Formula  Space group  Theory  Result
NbMn  R-3m  PBEsol  density of states within about 0.2 eV of the Fermi level 0.956 states/eV per atom; mean Fermi velocity 4.647 10⁵ m/s
ordered Ta0.5Nb0.5C  Imm2  PET-OMAD-S (machine-learned potential)  energy of formation -0.26 eV/atom